{"compound": "substitutional Cd on the Ga site in freestanding GaS monolayer", "method": "rev-vdW-DF2", "remark": "such values missed their lab check", "charge-state transition level (+1/0) referenced to the VBM [eV]": 0.12, "charge-state transition level (+1/0) under the CBM [eV]": 2.30, "defect level ε(+1/0) with respect to the vacuum level [eV]": -6.32, "charge-state transition level (0/-1) referenced to the VBM [eV]": 0.82, "charge-state transition level (0/-1) under the CBM [eV]": 1.61, "defect level ε(0/-1) with respect to the vacuum level [eV]": -5.63}
{"compound": "wurtzite GaN", "system": "Sb substituting for Ga, most favourable atomic arrangement for each defect charge", "method": "r²SCAN", "remark": "not checked against measurements", "charge-state transition level (+2/+1) referenced to the VBM [eV]": 1.77, "pressure coefficient of the (+2/+1) transition level relative to the valence band maximum [meV/GPa]": 22, "pressure coefficient of the depth of the (+2/+1) charge transition level below the conduction band edge [meV/GPa]": 14}